Simulation summary

r2SCAN with semicore states gives an In atom (bonded to 6 O at 2.14 to 2.30 Å) in amorphous mixed oxide of indium, gallium and zinc in the atomic proportions 3:1:1 (pristine, quenched model 2) (remark: such values missed their lab check, which had only other elements; a learned potential made the glass) a ¹¹⁵In NMR quadrupolar coupling parameter C_Q of 169 MHz.